Computed values

Within r2SCAN+rVV10, C8H14CuN4O8 [P21/c] is found to have an effective density of valence states at 300 K of 9.2e+20 per cm³, a distance to the next valence band of its spin of 0.00 eV and a distance to the valence top of the other spin of 0.30 eV.
La2Ni3 [Cmce] was studied in r²SCAN, where its mean Bader basin volume (La) equals 22.1 Å³ and its mean Bader basin volume (Ni) equals 16.9 Å³.
La2ScGe2 [Immm] was studied in r²SCAN, where its energy of formation equals -0.87 eV/atom.
Within r²SCAN, Ca2AuGeSi2 [Fmmm] is found to have a plasma frequency of 2.07 eV, a rms Fermi velocity of 5.59 ×10⁵ m/s, a resistivity times mean free path of 65.4 ×10⁻¹⁶ Ω m², a lowest plasma frequency of 1.66 eV, a highest plasma frequency of 2.52 eV and a resistivity times mean free path along best axis of 45.8 ×10⁻¹⁶ Ω m².
Within HSE, La2Pt3SnSi4 [P-4m2] is found to have a calculated band gap of 0.00 eV.
Within r2SCAN+rVV10 shifted to the HSE06 gap, Cs2ThBr4Cl2 [C2/m] is found to have an onset of direct absorption at 1 per μm of 5.59 eV, a calculated onset above band gap of 0.21 eV, an onset of direct absorption at 10 per μm of 5.65 eV, a direct absorption at 589 nm of 0.00 per μm and an efficiency of an ideal solar cell 0.5 μm thick by direct absorption of 0.0 %.
Within r²SCAN, La8NiIr3Au4 [R-3m] is found to have a unscreened plasma energy of free electrons of 3.36 eV, a least unscreened plasma energy over polarisations of 3.15 eV, a lowest plasmon of 11.16 eV, a plasmonic quality −ε1/ε2 at 633 nm of 0.72, a sunlight absorbed by an opaque piece of 43 % and a daylight through a 10 nm film of 40 %.
Ba2Au4Ga3Ge [P-4m2] was studied in r²SCAN, where its unscreened plasma energy of free electrons equals 4.08 eV, its least unscreened plasma energy over polarisations equals 2.61 eV, its lowest plasmon equals 11.03 eV, its plasmonic quality −ε1/ε2 at 633 nm equals 0.40, its sunlight absorbed by an opaque piece equals 35 % and its daylight through a 10 nm film equals 25 %.
Cs2AlTe3O12 [R-3m] was studied in HSE, where its sizes of the largest moments within atomic spheres (O) equals 0.15 μB.
Ba3Co4Ge4 [I-43m] was studied in r²SCAN, where its site moments (Ge) equals -0.04 μB.
FeSi64 [P-43m] was studied in r²SCAN, where its field gradient Vzz (Fe) equals 0.011 ×10²¹ V/m² and its field gradient's asymmetry (Fe) equals 0.00.
Within r2SCAN with spin–orbit coupling, CaIn2Te4 [I4/m] is found to have a valence spin splitting of 0.00 meV, a valence spin splitting coefficient α of 0.00 eV Å, a conduction spin splitting of 0.00 meV and a conduction spin splitting coefficient α of 0.00 eV Å.
Within r2SCAN+rVV10, CsK3Tl2Br6 [C2/m] is found to have an electrons per atom (filled shells, Cs 5p) of 6.0, a band centre from the valence band top (filled shells, Cs 5p) of -6.82 eV, an electrons per atom (filled shells, K 3p) of 6.0, a band centre from the valence band top (filled shells, K 3p) of -12.10 eV, an electrons per atom (filled shells, Tl 6s) of 2.0 and a band centre from the valence band top (filled shells, Tl 6s) of -3.32 eV.
AgSO4 [I-4] was studied in r²SCAN, where its mean electron mass equals 5.50 m_e.
Ca2RuGa3 [P63/mmc] was studied in r²SCAN, where its unscreened plasma energy of free electrons equals 3.17 eV, its least unscreened plasma energy over polarisations equals 3.08 eV, its lowest plasmon equals 13.83 eV, its sunlight absorbed by an opaque piece equals 45 %, its daylight through a 10 nm film equals 21 % and its width of hyperbolic range equals 0.00 eV.
Y4Ni3MnO12 [P-1] was studied in r2SCAN+U, where its net moment equals 0.35 μB/atom.